Calculated properties

hydroxylated wurtzite ZnO(0001) (5.6 bridging OH/nm²), surface Zn atom (bonded to 3 O, and to N of the adsorbate; 1.1 Å below the adsorbate-free surface's top heavy atom) beside the adsorbed product of the step O-H* + Sn(iPr)(NMe2)3 → O-Sn(iPr)(NMe2)2* + HNMe2, adsorbate coverage of 0.92 per nm²
functional: r²SCAN+rVV10
remark: the slab has an unscreened polarization field; the product may have lower forms
smallest bonded Zn–O distance: 1.98 angstrom
largest bonded Zn–O distance: 2.07 angstrom
Zn–N bond length to the adsorbate: 2.13 angstrom